ordered WSe<sub>1.5</sub>Te<sub>0.5</sub>, S<sub>Se</sub> center (site 1 of 3) in a sheet, 8.33% S / HSE06 / calculated widest gap near the Fermi level 0.307 eV / calculated gap between filled and empty levels 0.307 eV
LaRu2NiGa4 (space group R-3m) / SevenNet-l3i5 (machine-learned potential) / formation energy -0.5 eV/atom
In2SnBi2 (space group C2/m), Cd substituting for In (2-fold site), 1 in 12 / LDA / substitution energy 0.1 eV
Nb<sub>2</sub>VW (space group P4/mmm) / vdW-DF3-opt2 (remark: not the ground state; doubtful) / density of states within about 0.4 eV of the Fermi level 1.231 states/eV per atom
gamma-CuI / GFN1-xTB (tight binding) / calculated band gap 2.7 eV [measured: band gap 3.0 eV]
Bi<sub>2</sub>Se<sub>2</sub>ClI (space group P3m1), S<sub>I</sub> center, 1 in 4 / LDA (VWN) / net spin moment of the cell 0.915 μB / largest spin moment on one atom 0.219 μB
CsKV<sub>2</sub>N<sub>4</sub> (space group I-4m2) / MACE-MPA-0 (machine-learned potential) / volume 18 Å³/atom
hP12-WB<sub>2</sub>, Ga<sub>B</sub> center (site 1 of 3), 3.12% Ga / HSE06 / density of states within about 0.4 eV of the Fermi level 0.220 states/eV per atom
Nb<sub>7</sub>Au (space group P4/mmm), Ta<sub>Nb</sub> center (site 3 of 3), 1 in 28 / HSE06 / substitution energy 0.0 eV
Ni<sub>2</sub>AuSn<sub>2</sub>(11-20) slab (space group P3m1), 4.3 Å film / HSE06 / calculated band gap 0.0 eV
Mn2TiS4 (space group C2/m), (010) surface, 4.9 Å film / r²SCAN (remark: doubtful) / electron affinity 5.3 eV
AuTlSb (space group Pna2<sub>1</sub>), V<sub>Au</sub><sup>0</sup> center (site 2 of 2), 24-atom cell / N12 / density of states within about 0.4 eV of the Fermi level 0.370 states/eV per atom
TiSnS3Se (space group Pm), sheet, 2 layers / rVV10 (remark: doubtful) / electron affinity 5.8 eV
Hf<sub>4</sub>Nb<sub>2</sub>Al<sub>3</sub>C<sub>3</sub> (space group C2/c), C<sub>Al</sub><sup>0</sup> center (site 1 of 2), 24-atom cell, from the pure elements / AM05 (remark: doubtful: it includes the strain energy of another functional's geometry) / formation energy 3.6 eV
Sr2MgRh4Ge3 (space group P-4m2), neutral Ge-on-Rh antisite (site 2 of 3), 30-atom cell, from the pure elements / HSE06 (remark: doubtful: it includes the strain energy of another functional's geometry) / formation energy 2.4 eV
alpha-TiCr<sub>2</sub>, Y<sub>Ti</sub> center, 1 in 8 / v2-sregTM / density of states within about 0.4 eV of the Fermi level 0.807 states/eV per atom